Calculations on Au3Zn in P4/mmm with DFT (PBEsol) yield a density of states within about 0.2 eV of the Fermi energy of 0.278 states/eV per atom, an average Fermi velocity of 11.24 10⁵ m/s, a shear modulus (VRH average) of 22.52 GPa, an E<sub>VRH</sub> of 64.52 GPa, a C11 of 185.4 GPa and a C12 of 141.0 GPa.